Simulation summary

We ran r2SCAN+rVV10 on an S atom (in F3S, which has no bond to the surface; bonded to 3 F) of reacted SF6 (split into F3S (with no bond to the surface) and 3 × F (on Al)) on bare Al(111) slab (coverage 0.91 per nm²) (remark: other products may be lower) and found that its minimum bond distance r_min(S–F) is 1.57 Å, its S-F bond length (max) is 1.68 Å and its height h above the top non-H atom of the adsorbate-free slab is 2.9 Å.